wurtzite AlN in P63mc, Sc substitutional on Al next to a Si substitutional on Al, charge 0, spin 1/2, about C1 symmetry, nucleus: N with 4 Al at 1.86 to 1.90 Å, 3.58 Å from the atom with the most spin | r2SCAN on HSE06 geometries (remark: in a test radical the isotropic part was over 25% off the all-electron value) | isotropic ¹⁴N hfcc 39.0 MHz | nitrogen-14 anisotropic hyperfine parameter (A∥ − a)/2 2.16 MHz
non-crystalline In–Ga–Zn oxide with [In]:[Ga]:[Zn] = 2:1:2, O atom (bonded to 3 In and 1 Zn; 3.40 Å from the defect) at an O vacancy (charge +2; the missing O was bonded to 3 In; nearest metals In at 2.3 Å, In at 2.4 Å, In at 2.5 Å, Zn at 3.2 Å and In at 3.4 Å) | DFT (r2SCAN) (remark: such values missed their lab check; a learned potential made the glass; includes a lasting rearrangement of the glass) | C_Q(¹⁷O) -3.13 MHz | quadrupolar asymmetry parameter ηQ 0.15
regular Si-Si bond with added N near the interface of SiO2 on Si0.5Ge0.5(001) strained to Si, 1.6 Å into the Si0.5Ge0.5 from interface 1 | DFT (r2SCAN) (remark: one site in one model; shallow levels aren't counted; the defect moves or rebonds away from this site; its rebonding leaves an atom further out short of a bond) | most stable defect charge state with the Fermi energy at the valence-band maximum of Si0.5Ge0.5 1 e | q(EF = E_CBM), Si0.5Ge0.5 -1 e
reaction Al(N(CH3)2)* + H* → Al* + HN(CH3)2* on Al-terminated D023-ZrAl3(110) | r2SCAN+rVV10//rev-vdW-DF2 (remark: this method puts whole depositions too far uphill) | reaction energy relative to isolated adsorbed species, without coadsorbate interactions 0.07 eV
the reaction C2H5* → C2H4* + H* on Al-terminated Al3Ta(110) precovered with 4.3 C2H5 per nm², 1.4 nm² cell | optB88-vdW//rev-vdW-DF2 (remark: the same calculation in rev-vdW-DF2 missed its lab check on clean surfaces' barriers; it binds differently on the clean surface) | transition-state energy relative to that on the clean surface, both referenced to the gas phase 0.34 eV
In-Zn-O in the amorphous phase (In:Zn at. ratio 1:1), In atom (bonded to 5 O; to 6 O without the defect; 2.81 Å from the defect) at an O vacancy (charge +2; the missing O was bonded to 2 In and 2 Zn; nearest metals Zn at 2.1 Å, Zn at 2.2 Å, In at 2.3 Å, In at 2.8 Å and In at 3.3 Å) | DFT (r2SCAN) (remark: not checked against measurements; a learned potential made the glass; without the cell's charged background, about 0.2 eV higher per unit of positive charge; with the core hole its sign may differ) | initial-state ΔBE(In 1s) vs. the In mean in the defect-free film 0.04 eV | initial-state In 1s core-level binding energy shift relative to the same atom in the defect-free structure 0.45 eV
near-interfacial V_O in model 2 of an amorphous HfO2/SiO2 bilayer, both layers amorphous, 5.3 Å into the amorphous SiO2 from interface 1, total charge 0, reaction: Si-Si + H2 → Si-H + H-Si | r2SCAN+rVV10 (remark: one path at one site in one model; not checked against measurements) | energy of the initial state with respect to the neutral site plus free H2 -0.05 eV | transition-state energy, ETS, with the bare neutral site and H2 in the gas phase as the energy zero 1.75 eV | final-state energy relative to the isolated neutral site and gas-phase H2 -1.21 eV
non-crystalline In–Ga–Zn oxide with [In]:[Ga]:[Zn] = 2:1:3, In atom (bonded to 6 O; 3.57 Å from the defect) at interstitial H (charge -1; as a hydroxyl; nearest metals Zn at 2.5 Å, Zn at 2.6 Å, In at 2.8 Å, Ga at 3.0 Å and In at 3.2 Å) | LAK on r2SCAN geometries (remark: such values missed their lab check, which had only other elements; a learned potential made the glass; it may ionize in a larger cell; metals trap two of the electrons, and in HSE06 such forms are almost never as stable as charge +1; includes a lasting rearrangement of the glass) | C_Q (e²qQ/h) of ¹¹⁵In -203 MHz
free-standing monolayer 1H-MoSe2 with a vacancy of one Mo and three of its Se neighbours (cut from the upper face), in a periodic sheet of 77 atoms | HSE06-D3(BJ) on r2SCAN+rVV10 geometries (remark: the defect has reconstructed, with an atom moved to another site) | computed gap between the filled and empty levels at Γ 1.30 eV
interfacial Hf in the Mo(110)/N-TiN(111) coincidence interface (N-terminated TiN), one solute atom per 0.98 nm², matched at 14:13 surface cells, rotated by 0.8°, TiN strained by 0.2% and -2.7% | DFT (r2SCAN) (remark: this method missed its lab check; an idealized interface, with no sites tried inside the TiN; the fracture surfaces are metastable) | change in Griffith work of interfacial separation per solute atom (Rice-Wang, negative if embrittling), solute on the TiN fracture surface -2.32 eV | change in work of separation per unit area, solute on the TiN fracture surface -0.38 J m-2
unmodified iridium (111), ordered monolayer of the phosphonic acid C6H7O3P (R-PO(OH)2 → RPO3H* + ½ H2, R = phenyl), 5.24 molecules per nm², 2 per cell | optB88-vdW on rev-vdW-DF2 geometries (remark: this kind of calculation missed its lab check; such changes were mostly too negative; noisy by about 0.05 eV) | work function change upon coating -3.13 eV
Re(0001) (clean surface), C atom (in C3H9Si; bonded to 3 H and Si; one of 2 alike) of the adsorbed product of the step SiMe3(NMe2) → SiMe3* + NMe2*, coverage 0.95 per nm² | r2SCAN ΔSCF on r2SCAN+rVV10 geometries (remark: not checked against measurements; the product may have lower forms) | core-level C 1s binding-energy shift (relative to C bonded to 3 H and Si in gaseous SiMe3(NMe2), after adding the adsorbate-free surface's work function) -0.94 eV | C 1s BE shift (initial-state only, adsorbate-free surface WF added, vs. C bound to 3 H and Si in TMSDMA gas) 1.49 eV | final-state contribution to the C 1s core-level shift relative to C bonded to 3 H and Si in gas-phase SiMe3(NMe2) (work function of the adsorbate-free surface added) -2.43 eV
alpha-quartz SiO2 in P3221, Ag on Si's site, net spin 0 μB at charge -1 and 1 μB at charge -2 | DFT (r2SCAN) (remark: a lower electronic state was found; such barriers missed their lab check, and real ones can be far lower) | height of the crossing point above the initial-state minimum in the configuration coordinate diagram, electron capture at q = -1 1.13 eV | Marcus barrier for electron capture in charge state -1 0.56 eV | nonradiative hole capture barrier in the Marcus approximation, charge state -2 before capture 1.53 eV
unmodified silver (111), ordered monolayer of the phosphonic acid C12H27O3P (R-PO(OH)2 → RPO3* + H2, R = dodecyl), 4.63 molecules per nm², 1 per cell | optB88-vdW on rev-vdW-DF2 geometries (remark: not checked against measurements) | reaction energy per molecule relative to the uncoated surface and gas-phase molecules (negative = favorable) -1.11 eV
interstitial Ge in amorphous Ru46W28N26, relaxed from the largest voids, mean over sites | RPBE on r2SCAN geometries (remark: not checked against measurements; a learned potential made the glass; an estimate, as the glass settled further at some sites) | E_sol (ref. bulk Ge) 0.31 eV
Ga-Zn-O in the amorphous phase (Ga:Zn at. ratio 1:2), O atom (bonded to 1 Ga and 3 Zn; 3.94 Å from the defect) at interstitial H (charge +1; as a hydroxyl; nearest metals Zn at 2.2 Å, Ga at 2.5 Å, Zn at 2.5 Å, Zn at 2.9 Å and Ga at 3.0 Å) | DFT (r2SCAN) (remark: not checked against measurements; a learned potential made the glass; without the cell's charged background, about 0.2 eV higher per unit of positive charge; with the core hole its sign may differ) | initial-state ΔBE(O 1s) vs. the O mean in the defect-free film 0.40 eV | initial-state O 1s core-level binding energy shift relative to the same atom in the defect-free structure 0.17 eV